First-principles data

CaAg (010) grown on Bi2Se3 (0001); r2SCAN+rVV10; shortest interatomic distance across the interface: 2.56 Å; dipole-induced potential shift at the interface: -2.33 eV
K2S3 (110) grown on SnO2 (100); r2SCAN+rVV10; interfacial work of separation: 0.570 J m⁻²; shortest interatomic distance across the interface: 2.46 Å; dipole-induced potential shift at the interface: -2.31 eV